Calculated properties

Task: estimate the DD-RSH-CAM result for Ag replacing Li (AgLi) in ferroelectric LiNbO₃ in R3c.
Answer: r_min(Ag–O), charge state q = +1 2.12 Å, displacement of Ag from the lattice site in charge state +1 0.03 Å, r_min(Ag–O), charge state q = 0 2.21 Å and displacement of Ag from the lattice site in charge state 0 0.45 Å